amorphous InGaZnO4 quenched at 270 K/ps, O atom (bonded to 2 Ga and 1 Zn; 3.36 Å from the defect) at an O vacancy holding two H (charge +2; as one H on metal and a hydroxyl; the missing O was bonded to 3 Zn; nearest metals Zn at 1.8 Å, Zn at 2.2 Å, Zn at 2.5 Å, Zn at 3.2 Å and In at 3.7 Å) | DFT (r2SCAN) (remark: not checked against measurements; a learned potential made the glass; without the cell's charged background, about 0.2 eV higher per unit of positive charge; with the core hole its sign may differ) | O 1s BE shift (initial state only) vs. mean O BE of the defect-free film: -0.19 eV | change in the atom's initial-state O 1s binding energy on introducing the defect: -0.07 eV